DFT results

SiSe (silicon monoselenide) [#36], two-dimensional crystal, 2L by HISS => effective mass of electrons 0.28 m₀
PdPtSe2Te2 [#7], point defect Br_{Te} (next to 1 Pd, 2 Pt and 1 Se), 1/8 substitution by DFT-PBEsol (remark: doubtful) => energy of substitution 0.3 eV
Zr2Co2Sn [Cmmm], (110) surface, 14.9 Å film by DFT-PBEsol => density of electronic states g(E) within roughly 0.2 eV on either side of the Fermi level 0.999 states/eV per atom
AgAl9CuPt [#99], point defect Pb_{Al} (site 9 of 9), 1/36 substitution by DFT-r2SCAN => energy of substitution 1.5 eV